Q: What does r2SCAN meta-GGA give for Na on Mo's site in Mo2C (Pbcn) (remark: not checked against measurements)?
A: The solution energy (against bulk Na and bulk Mo) is 2.38 eV.

Task: estimate the HSE06 on r2SCAN geometries result for an H atom (of a hydroxyl; nearest O at 0.976 and 1.87 Å; its O has Ga at 1.87 Å (which has 4 O), Zn at 2.03 Å (4 O)) at interstitial H (charge -1; as a hydroxyl; nearest metals Ga at 2.3 Å, Zn at 2.4 Å, Ga at 2.6 Å, Ga at 2.7 Å and Zn at 2.8 Å) in amorphous gallium-zinc oxide (1:2 Ga:Zn) (remark: such values missed their lab check, which had only other elements; a learned potential made the glass; it may ionize in a larger cell; metals trap two of the electrons, and in HSE06 such forms are almost never as stable as charge +1).
Answer: quadrupole coupling C_Q of ²H 0.260 MHz and field-gradient asymmetry η 0.12

Task: estimate the LC-ωPBE-D3(BJ)/SMD//B3LYP-D4 result for the aqueous cleavage of the Si-O bond of Si(OH)2-O in the ring Si(OH)2O(SiH2O)3 (a cluster model of SiO2) by HF with H3PO4 (1 M pre-complexed etchant, +3 explicit H2O, associative route) (remark: this method missed its lab check).
Answer: Gibbs energy barrier at 25 °C (largest rise from the reactants or any minimum reached first) 58.0 kJ/mol and log10 of the Eyring rate per bond in s⁻¹ (25 °C, 1 mol/L of preassociated etchant) 2.6

Task: estimate the r2SCAN meta-GGA result for Zr migration by the vacancy mechanism in RuAl (Pm-3m) (on Al's site, paired with a vacancy of Al, rich limits set by the pure elements or spontaneous vacancies, ignoring other compounds) (remark: this method missed its lab check; a structure wasn't relaxed in its final electronic state; an upper bound; the vacancy wasn't relaxed in its final electronic state; diffusion in real samples may be far faster).
Answer: activation energy of diffusion with equilibrium vacancies (Ru-rich) 5.65 eV and activation energy of diffusion with equilibrium vacancies (Al-rich) 7.07 eV

Q: What does DD-PBE0 on HSE06 geometries give for the complex formed by a W-for-Hf substitution and an O monovacancy (W(Hf)–V(O)) in ordered Hf0.5Zr0.5O2 (#7) (polar orthorhombic phase, Hf and Zr in alternate (001) planes, charge +3, spin 1/2, on the O site with 2 Hf and 2 Zr at a mean 2.19 Å, about C1 symmetry, nucleus: O with 1 W at 1.81 Å, 1 Hf at 2.38 Å and 1 Zr at 2.40 Å, 1.81 Å from the atom with the most spin) (remark: the sign means little, as η is near 1)?
A: The quadrupole coupling eQVzz/h of ¹⁷O is -0.98 MHz.

Q: What does r2SCAN ΔSCF on r2SCAN+rVV10 geometries give for a surface Ti atom (bonded to 5 N and H; 0.1 Å below the adsorbate-free surface's top heavy atom) beside the adsorbed product of the step Si2H6 → SiH3* + SiH3* on bare TiN(100) (coverage 0.86 per nm²) (remark: its lab check passed, but had no case like this; its calibration, in a metal, may not carry over; the product may have lower forms)?
A: The core-level Ti 2p3/2 binding energy (from the Fermi level, calibrated to one measured line) is 454.68 eV.

Q: What does HISS give for interstitial O near the Al2SiO5/GaN(0001) interface (3.1 Å into the amorphous Al2SiO5 from interface 2, the N face, (000-1), of GaN against Al2SiO5, bonded to 1 Al + 1 O at charge +1, bonded to 1 Al + 1 Si at charge -2) (remark: one site in one model; the defect moves or rebonds away from this site; the same calculation in HSE06 missed its lab check)?
A: The effective correlation energy U (charge 0) is 1.76 eV.

Q: What does r2SCAN meta-GGA give for a Ga atom (with a share of the trapped electrons; neighbours O at 1.88, 1.94 and 2.08 Å; nearest metal Ga at 2.38 Å; 4.11 Å from the defect) at interstitial H (charge -1; as a hydroxyl; nearest metals Ga at 2.4 Å, Ga at 2.5 Å, Ga at 2.9 Å, Ga at 3.0 Å and Ga at 3.2 Å) in amorphous gallium-zinc oxide (5:1 Ga:Zn) (remark: such values missed their lab check; a learned potential made the glass; metals trap two of the electrons; includes a lasting rearrangement of the glass)?
A: The quadrupole coupling C_Q of ⁷¹Ga is -33.8 MHz and the field-gradient asymmetry η is 0.50.

Q: What does r2SCAN molecular dynamics give for the recoil ejection of Si from the surface of bare NiSi(010), in the setting Pnma, whose b is the shortest axis (kick 25° from the outward normal at a random open azimuth to the Si atom, which has 4 Si-Ni and 1 Si-Si bonds to the surface and lies 0.01 Å below the highest atom, 1.13 nm² cell at 0 K, one trajectory after a recoil of 9.137 eV)?
A: The rise of the Si (at 71.06 fs) is 3.54 Å, the rise of the Si (at 90.51 fs) is 4.03 Å and the rise of the Si (at 113 fs) is 4.51 Å.

Task: estimate the HSE06-D3(BJ)//r2SCAN+rVV10 result for the reaction La* + BF3(g) → [1 B in La's place]* + LaF3(g) at a top La atom (originally bonded to 6 O) on unfunctionalized hexagonal La2O3(0001) (1.20 nm^2 surface supercell) (remark: not checked against measurements).
Answer: reaction energy of the conversion 1.80 eV

Q: What does harmonic transition-state theory on r2SCAN+rVV10//rev-vdW-DF2 give for the reaction AlH3(N(CH3)3)* → AlH2(N(CH3)3)* + H* on Rh(111) precovered with 2.5 Me-amd per nm² (1.57 nm² cell, Me-amd: N,N'-dimethylacetamidinate) (remark: the same calculation in rev-vdW-DF2 missed its lab check on clean surfaces' barriers; it may split as it lands; the slab's lower magnetic state isn't used; may be too fast, as any rise to the separated fragments isn't counted)?
A: The log10 of the forward rate constant in s⁻¹ (200 °C) is 12.1, the log10 of the forward rate constant in s⁻¹ (300 °C) is 12.2 and the log10 of the forward rate constant in s⁻¹ (400 °C) is 12.3.

Task: estimate the r2SCAN meta-GGA result for Br at the Σ5 (310)[001] symmetric tilt grain boundary in bcc Mo (substituting for Mo 2.1 Å from the boundary plane, one solute atom per 0.78 nm²) (remark: this method missed its lab check).
Answer: segregation energy from a substitutional site in bulk Mo (negative if bound) -1.00 eV